crystal & space group & functional & result \\
\hline
BeNiF$_{6}$ & P2$_{1}$/c & r2SCAN+rVV10 & density 3.71 g/cm³; energy above competing phases 7 meV/atom; cohesive energy 4.09 eV/atom \\
Fe6Au2Si & I4/mmm & r2SCAN meta-GGA & volume 12.9 Å³ per atom \\